According to r2SCAN, Ag2Zn9Al (P4/mmm) (remark: elastically unstable) has an elastic stiffness C11 of 125 GPa, an elastic stiffness C12 of 81.7 GPa, an elastic stiffness C13 of 70.4 GPa, an elastic stiffness C33 of 138 GPa, an elastic stiffness C44 of -9.0 GPa and an elastic stiffness C66 of 7.7 GPa.